With r²SCAN, we obtain for a Pt dopant on a Nb site (Pt_Nb) in Nb₃Au (space group Pm3̄n, cubic) (1 of 24 replaced) a substitutional energy of -0.98 eV.
With OFR2, we obtain for Mg5PbGe6O18 (space group P1) (close pair) (remark: doubtful: it includes the strain energy of another functional's geometry) a pair binding energy (negative = bound) of -0.910 eV.
With GGA-PBEsol, we obtain for a (010) thin film of ReFeP (~8 Å thick, outermost Fe replaced by Cr) a mean nearest-neighbor separation of 2.266 Å, a geometric thickness (center to center of the outermost atoms) of 6.227 Å and a substituent–host nearest-neighbor distance in the film of 2.374 Å.
Calculations on the neutral vacancy (V_Al) (site 1 of 4) in Al (space group P31m, trigonal) (54-atom supercell, elemental reference states) with DFT-LDA (remark: doubtful: it includes the strain energy of another functional's geometry) yield a defect formation energy of 0.63 eV.
Calculations on TaPtSi (space group F4̄3m, cubic) with GGA-PBEsol yield an average volume per atom of 17.5 Å³/atom.
With r2SCAN+D3(BJ), we obtain for a sheet of Mo4S5Se2Te (space group Pm) (2 layers) a harmonic mean of the directional hole effective masses of 1.461 m_e.
Calculations on BaSrZnBi₂ (space group Cmc2₁, orthorhombic) with r²SCAN yield a formation enthalpy of -0.89 eV/atom.
With SOGGA11, we obtain for Sr2YScAu4Zn4 (space group C2/m) a formation enthalpy of -0.63 eV/atom.
With r²SCAN, we obtain for In3BP4 (space group Pmm2) a formation enthalpy of -0.18 eV/atom.
With GGA-PBEsol, we obtain for a (100) film of LaAuGaAl2 (about 9 Å thick ({100} on the underlying tetragonal axes), with Sn for the outermost Al) an average DOS within approximately ±0.2 eV of the Fermi level of 0.426 states/eV per atom.
Calculations on a (110) slab of Pt₅Pd₃ (space group P4/mmm, tetragonal) (9.8 Å thick layer) with HSE yield an average DOS within approximately ±0.2 eV of the Fermi level of 0.983 states/eV per atom.
With HISS, we obtain for the (100) surface of Be4B (space group P4/nmm) (10.0 Å film) (remark: doubtful: it includes the strain energy of another functional's geometry) a surface energy of 2.21 J/m^2.
Calculations on CsRb2CdF5 (space group Immm) with GGA-PBEsol yield an arithmetic mean of the Voigt and Reuss shear moduli of 13.15 GPa, a Hill-averaged Young's modulus of 35.06 GPa, a highest Γ-point phonon frequency of the simulation cell of 436.5 1/cm, a polycrystalline Poisson's ratio ν (Hill average) of 0.334, a polycrystalline P-wave velocity of 3.397 km s⁻¹ and a polycrystalline shear wave velocity of 1.698 km s⁻¹.
In experiments on undoped Ga2O3 (α, corundum, R-3c), the band gap is 5.1 eV. Calculations on a Br dopant on an O site (Br_O) in α-Ga₂O₃ (1 of 24 replaced) with r²SCAN yield a calculated widest DOS gap near the Fermi level EF of 2.803 eV and a calculated HOMO-LUMO gap of 0.000 eV.
With vdW-DF-cx, we obtain for a La dopant on a Sc site (La_Sc) (14-fold site) in Sc₃CAs (space group Cmcm, orthorhombic) (x_La = 8.33%) an average DOS within approximately ±0.4 eV of the Fermi level of 0.804 states/eV per atom.
Calculations on a neutral Se-site vacancy (v_Se) (next to 3 V) in V₃FeGaSe₈ (space group R3m, rhombohedral) (26 atoms/cell) with r²SCAN yield a mean outward NN displacement Δr around the defect of 0.316 Å and a largest host-atom relaxation distance of 0.448 Å.
With r²SCAN, we obtain for Mg₈N₄HF₃ (space group R3̄m, rhombohedral) (remark: doubtful: the cell and its end members may not have kept one structure) an enthalpy of mixing ΔH_mix from the Fd3̄m end members Mg₂NF and Mg₂NH of 2.069 meV atom⁻¹.
With MACE-MPA-0 (machine-learned potential), we obtain for a (001) slab of LuTaO₄ (space group C2/m, monoclinic) (13.4 Å thick layer) a surface energy of 1.17 J/m^2.
Calculations on a (100) slab of Ta₂Ge (space group Pnma, orthorhombic) (6.8 Å thick layer) with r2SCAN+SOC (remark: doubtful: it includes the strain energy of another functional's geometry) yield a surface energy of 3.06 J/m^2.
With r2SCAN+D3(BJ), we obtain for a two-dimensional (2D) nanosheet of VSnPtSe₆ (space group Cm, monoclinic) (2-layer slab) a cleavage energy of 0.43 J/m^2.
Calculations on a Mg dopant on a Na site (Mg_Na) in Cs₂NaCoF₆ (space group R3̄m, rhombohedral) (1 of 4 replaced) with r2SCAN+rVV10 yield a calculated HOMO-LUMO gap of 0.000 eV.
With r²SCAN, we obtain for a neutral Te-site vacancy (V_Te) (site 2 of 2) in In₄BiTe₃ (space group I4/mmm, tetragonal) (32-atom supercell, elemental reference states) a defect formation energy of 1.67 eV.
With HSE, we obtain for AlB₄P₃As₂ (space group R3m, rhombohedral) a calculated widest DOS gap near the Fermi level EF of 0.844 eV and a calculated HOMO-LUMO gap of 0.844 eV.
With r²SCAN, we obtain for KLi₂As (space group Pmmn, orthorhombic) an average volume per atom of 23.3 Å³/atom.